With DFT-PBEsol, we obtain for a (110) superlattice composed of the perovskites SrTiO3 and CaTiO3 (2 and 2 cation planes in turn, stress-free) (remark: not checked against measurements) an energy relative to 0.5 perovskite SrTiO3 + 0.5 perovskite CaTiO3 of 55.7 meV per formula unit.